Compound  Case  Method  Remark  Result
clean (100) surface of germanium with p(2×2) ordering of buckled dimers  N atom (bonded to H and 2 C) of intact adsorbed pyrrole, coverage 0.78 per nm²  r2SCAN on r2SCAN+rVV10 geometries  -  ground-state q_Bader(N) -1.34 e
surface-hydroxylated m-HfO2(001) (7.6 OH_br/nm²)  N atom (bonded to 2 H and N, and to Hf of the surface; donating an H bond to O) of intact adsorbed N2H4, coverage 0.95 per nm²  r2SCAN on r2SCAN+rVV10 geometries  -  ground-state q_Bader(N) -0.86 e; N Bader charge (core-hole state, incl. hole charge) -0.93 e; adsorbate Bader electron gain in the core-hole state (overstates charge transfer) 0.23
surface-hydroxylated m-ZrO2(-111) (4.5 OH_br/nm²)  N atom (bonded to N) of intact adsorbed N2O, coverage 0.75 per nm²  r2SCAN on r2SCAN+rVV10 geometries  less sure, as electrons probably drifted into a level that the hole pulls down  N Bader charge (core-hole state, incl. hole charge) -0.23 e; adsorbate Bader electron gain in the core-hole state (overstates charge transfer) 0.38